DFT results

## intermetallic V₃Tc₄Mn (Im3̄m)
r²SCAN+rVV10 results
formation energy: -0.33 eV per atom